First-principles data

GaInSTe [R3m], two-dimensional crystal, 2-layer slab by HISS (remark: doubtful) => ionisation energy 6.7 eV
Cs2OsCl5Br [I4mm], (100) surface, 14.6 Å film by HSE12s => ionisation energy 6.5 eV
LiLuSTe [P3m1], (11-20) surface, 6.1 Å film by TASK => ionisation energy 5.1 eV
B2NP(100) surface [Pmn2_1], slab thickness = 4.3 Å by r2SCAN meta-GGA => ionisation energy 6.1 eV
Pb4MgS4Se(100) surface [Imm2], slab thickness = 8.1 Å by mBEEF => ionisation energy 4.9 eV
ScLuY2O6(11-20) surface [P-6m2], slab thickness = 5.4 Å by r2SCAN meta-GGA => ionisation energy 4.5 eV
HgMgTe2(110) surface [I-42d], slab thickness = 11.4 Å by DFT (PBEsol) => ionisation energy 5.4 eV
ScI3 [R-3], sheet, 4 layers by rVV10 => ionisation energy 6.2 eV
NiMnF6(11-20) surface [R-3], slab thickness = 4.9 Å by DFT (PBEsol) => ionisation energy 7.9 eV
AlInTe3(010) surface [Cc], slab thickness = 19.3 Å by TASK => ionisation energy 5.3 eV
ZnAs2(100) surface [P4_32_12], slab thickness = 8.0 Å by MS0 => ionisation energy 4.6 eV
Al2AuAgO4(11-20) surface [P-6m2], slab thickness = 4.3 Å by mBEEF => ionisation energy 4.6 eV